Compound; Symmetry; System; Functional; Result
IrPS; Pmn21; -; r2SCAN; conduction-band effective mass 0.45 m_0
Ga2AlN3; Cm; +1.5% biaxial strain in the (001) plane; PBE; cell volume per atom 11.6 Å³ per atom